First-principles data

Within r²SCAN, orthorhombic strontium scandium aluminum oxide Sr2ScAlO5 [Ima2, orthorhombic] (remark: signs depend on the cell's orientation) is found to have a piezoelectric coefficient e15 of -0.46 C/m², a piezoelectric coefficient e24 of -0.18 C/m², a piezoelectric coefficient e31 of -0.80 C/m², a piezoelectric coefficient e32 of -0.57 C/m² and a piezoelectric coefficient e33 of -0.12 C/m².
Nd3FeGaS7 [P63] was studied in r²SCAN, where its Nd phonon band center equals 104 cm^-1, its Fe phonon band center equals 131 cm^-1, its Ga phonon band center equals 188 cm^-1 and its S phonon band center equals 236 cm^-1.